Simulation summary

compound & symmetry & case & functional & remark & result \\
\hline
Sc7CBr12 & R3 & neutral C vacancy, C-rich & r2SCAN+rVV10 & - & ΔE$_{f}$ 3.26 eV \\
PrKS$_{2}$ & R-3m & (10-14) slab, top layer S, then KPr, from the bulk band edges & r2SCAN+rVV10 & 4f levels left out & electron affinity χ 2.61 eV \\
BaTe2F10 & C2/c & (20-1) surface, ending in 2 F over F, from the bulk band edges & r2SCAN+rVV10 & - & ionisation energy 8.30 eV \\
CdY$_{2}$Cl$_{8}$ & C2/m & - & r2SCAN+rVV10 & - & vertical distance between the top and bottom atoms of a layer 3.90 Å; interlayer spacing in the crystal 5.98 Å; shortest interlayer contact distance d$_{min}$ 3.58 Å \\